DFT results

crystal; functional; result
A15 Nb3Te; AM05; average DOS within approximately ±0.2 eV of the Fermi level 0.519 states/eV per atom
wolframite-type manganese molybdate; r²SCAN; first-shell Mo bond distance (max.) 2.175 Å